Task: estimate the r2SCAN result for a (001) film of ZrIr4Sn6 (about 10 Å thick (on the ordered crystal's own axes), with Ge for the outermost Sn).
Answer: vacuum work function 4.9 eV

Q: What does HSE06 give for a (100)-oriented Sc2Cu2In surface (P4/mbm, No. 127) (d_slab = 10.7 Å)?
A: The vacuum work function is 3.5 eV.